NH₄BPO₄F (#198), p-type conduction / r²SCAN with spin–orbit coupling (remark: The holes are so heavy that they may hop rather than move in bands, which the calculation assumes) / Seebeck coefficient at 600 K (doping 1e+18 per cm³) 844 μV/K / Seebeck coefficient at 600 K (doping 1e+19 per cm³) 646 μV/K / Seebeck coefficient at 600 K (doping 1e+20 per cm³) 447 μV/K / Seebeck coefficient at 600 K (doping 1e+21 per cm³) 246 μV/K
K₂PdC₂ (#164), p-type conduction / HSE06 with spin–orbit coupling / Seebeck coefficient at 600 K (doping 1e+18 per cm³) 779 μV/K / Seebeck coefficient at 600 K (doping 1e+19 per cm³) 581 μV/K / Seebeck coefficient at 600 K (doping 1e+20 per cm³) 382 μV/K / Seebeck coefficient at 600 K (doping 1e+21 per cm³) 186 μV/K